[r²SCAN] CoSi in P213, free-standing 1.86 nm thick (110) film, 36 atomic layers, both faces Si-terminated and cut 0.58 Å above the next Co/Si layer, 300 K, current along [001], by projection on atomic spheres (remark: magnetic here, unlike the bulk, perhaps spuriously; functionals differ widely on its moments): share of the ballistic conductance (layer 1 from the top, Si) = 1.0 %, share of the ballistic conductance (layer 2 from the top, Co/Si) = 6.9 %, share of the ballistic conductance (layer 3 from the top, Co) = 4.5 %, share of the ballistic conductance (layer 4 from the top, Co) = 3.7 %, share of the ballistic conductance (layer 5 from the top, Co/Si) = 4.7 %, share of the ballistic conductance (layer 6 from the top, Si) = 0.4 %
[r²SCAN] Al3Zr in I4/mmm, free-standing 2 nm thick (101) film, D023 structure, 41 atomic layers, both faces Al-terminated and cut 0.49 Å above the next Al layer, 300 K, current along [010], by projection on atomic spheres: share of the ballistic conductance (layer 7 from the top, Al) = 0.8 %, share of the ballistic conductance (layer 8 from the top, Al) = 1.0 %, share of the ballistic conductance (layer 9 from the top, Al) = 0.6 %, share of the ballistic conductance (layer 10 from the top, Al) = 0.7 %, share of the ballistic conductance (layer 11 from the top, Al) = 0.7 %, share of the ballistic conductance (layer 12 from the top, Zr) = 6.1 %
[r²SCAN] NbAs in I41md, free-standing 1.13 nm thick (112) film, 10 atomic layers, unlike faces with the top one Nb-terminated, with 3.2 Cl atoms/nm² adsorbed in an ordered layer on the top face, 300 K, current along [1-10], by projection on atomic spheres (remark: magnetic here, unlike the bulk, perhaps spuriously; functionals differ widely on its moments; very sensitive to the Fermi level): share of the ballistic conductance (layer 6 from the top, As) = 1.2 %, share of the ballistic conductance (layer 7 from the top, Nb) = 15.3 %, share of the ballistic conductance (layer 8 from the top, As) = 1.6 %, share of the ballistic conductance (layer 9 from the top, Nb) = 22.0 %, share of the ballistic conductance (layer 10 from the top, As) = 1.5 %
[r²SCAN] TiSi2 in Cmcm, free-standing 4.28 nm thick (010) film, 31 atomic layers, both faces Si-terminated and cut 1.99 Å above the next Ti layer, 300 K, current along [100], by projection on atomic spheres: share of the ballistic conductance (layer 31 from the top, Si) = 6.2 %
[r²SCAN] NiSi in Pnma, free-standing 3 nm thick (010) film, 18 atomic layers, with 3.5 N atoms/nm² adsorbed in an ordered layer on the top face, 300 K, current along [100], by projection on atomic spheres: share of the ballistic conductance (layer 12 from the top, Ni/Si) = 5.7 %, share of the ballistic conductance (layer 13 from the top, Ni/Si) = 5.6 %, share of the ballistic conductance (layer 14 from the top, Ni/Si) = 5.4 %, share of the ballistic conductance (layer 15 from the top, Ni/Si) = 5.4 %, share of the ballistic conductance (layer 16 from the top, Ni/Si) = 5.4 %, share of the ballistic conductance (layer 17 from the top, Ni/Si) = 5.6 %
[r²SCAN] TaP in I41md, free-standing 2.85 nm thick (001) film, 20 atomic layers, unlike faces with the top one Ta-terminated, 300 K, current along the more conductive in-plane <100> axis, by projection on atomic spheres (remark: magnetic here, unlike the bulk, perhaps spuriously; functionals differ widely on its moments): share of the ballistic conductance (layer 13 from the top, Ta) = 4.5 %, share of the ballistic conductance (layer 14 from the top, P) = 0.6 %, share of the ballistic conductance (layer 15 from the top, Ta) = 5.1 %, share of the ballistic conductance (layer 16 from the top, P) = 1.2 %, share of the ballistic conductance (layer 17 from the top, Ta) = 7.7 %, share of the ballistic conductance (layer 18 from the top, P) = 1.5 %
[r²SCAN] WSi2 (tungsten silicide) in I4/mmm, No. 139, freestanding 1.14 nm (110) film, slab of 5 atomic layers, ordered Cl adlayer (5.6 atoms/nm²) on the top surface, 300 K, transport along [1-1-1], projected onto atomic spheres: share of the ballistic conductance (on the adsorbed Cl) = 7.3 %, share of the ballistic conductance (layer 1 from the top, W/Si) = 31.6 %, share of the ballistic conductance (layer 2 from the top, W/Si) = 8.8 %, share of the ballistic conductance (layer 3 from the top, W/Si) = 9.2 %, share of the ballistic conductance (layer 4 from the top, W/Si) = 11.6 %, share of the ballistic conductance (layer 5 from the top, W/Si) = 31.5 %
[r²SCAN] TaC (tantalum carbide) in Fm-3m, No. 225, freestanding 2.97 nm (111) film, 23 atomic planes, both outermost planes Ta, [10-1] transport at 300 K, from projections onto atom-centered spheres: share of the ballistic conductance (layer 1 from the top, Ta) = 8.3 %, share of the ballistic conductance (layer 2 from the top, C) = 0.6 %, share of the ballistic conductance (layer 3 from the top, Ta) = 3.5 %, share of the ballistic conductance (layer 4 from the top, C) = 1.3 %, share of the ballistic conductance (layer 5 from the top, Ta) = 6.8 %, share of the ballistic conductance (layer 6 from the top, C) = 1.6 %
[r²SCAN] NbP (niobium phosphide) in I4_1md, No. 109, freestanding 0.66 nm (112) film, asymmetric slab of 6 atomic layers, ordered O adlayer of 3.4 atoms/nm² on the Nb-terminated top surface, T = 300 K, transport along [1-10], projected onto atomic spheres: share of the ballistic conductance (on the adsorbed O) = 1.9 %, share of the ballistic conductance (layer 1 from the top, Nb) = 29.7 %, share of the ballistic conductance (layer 2 from the top, P) = 2.5 %, share of the ballistic conductance (layer 3 from the top, Nb) = 17.9 %, share of the ballistic conductance (layer 4 from the top, P) = 1.4 %, share of the ballistic conductance (layer 5 from the top, Nb) = 43.9 %
[r²SCAN] TaN (tantalum nitride) in P-6m2, No. 187, freestanding 1.3 nm (0001) film, conduction along [11-20] at 300 K, decomposed by atomic-sphere projection, ordered array of 6.7 chlorine adatoms per nm² on the upper face of 9 atomic layers ending in tantalum on both sides (remark: a slightly lower magnetic state may exist; the adsorbed atoms are so close that they probably repel and overlap): share of the ballistic conductance (on the adsorbed Cl) = 0.2 %, share of the ballistic conductance (layer 1 from the top, Ta) = 5.9 %, share of the ballistic conductance (layer 2 from the top, N) = 0.6 %, share of the ballistic conductance (layer 3 from the top, Ta) = 2.5 %, share of the ballistic conductance (layer 4 from the top, N) = 0.2 %, share of the ballistic conductance (layer 5 from the top, Ta) = 2.9 %
[r²SCAN] TiSi (titanium silicide) in Pnma, No. 62, freestanding 1.95 nm (100) film, atomic layers: 24, termination: Ti on Si (both surfaces), as-cut outer layer spacing: 0.86 Å, temperature: 300 K, current direction: [010], projection: atomic spheres (remark: very sensitive to the Fermi level): share of the ballistic conductance (layer 7 from the top, Si) = 0.4 %, share of the ballistic conductance (layer 8 from the top, Ti) = 6.9 %, share of the ballistic conductance (layer 9 from the top, Ti) = 6.6 %, share of the ballistic conductance (layer 10 from the top, Si) = 0.4 %, share of the ballistic conductance (layer 11 from the top, Si) = 0.5 %, share of the ballistic conductance (layer 12 from the top, Ti) = 6.5 %
[r²SCAN] CuAl2 intermetallic in I4/mcm, No. 140, freestanding 1.12 nm (101) film, 18-atomic-layer slab, Al-terminated on both sides, unrelaxed spacing of 0.34 Å to the subsurface Cu layer, ordered H adlayer (4.3 atoms/nm²) on the top surface, T = 300 K, transport along [1-1-1], projected onto atomic spheres: share of the ballistic conductance (layer 6 from the top, Al) = 3.6 %, share of the ballistic conductance (layer 7 from the top, Al) = 3.8 %, share of the ballistic conductance (layer 8 from the top, Cu) = 10.3 %, share of the ballistic conductance (layer 9 from the top, Al) = 4.4 %, share of the ballistic conductance (layer 10 from the top, Al) = 4.4 %, share of the ballistic conductance (layer 11 from the top, Cu) = 10.2 %